Computed values

crystal & space group & system & functional & remark & change in volume [%] \\
\hline
C5H4N2O2 & P21/m & at 1 GPa & r²SCAN+D3(BJ) & doubtful: two programs disagree under rVV10 & -5.397 \\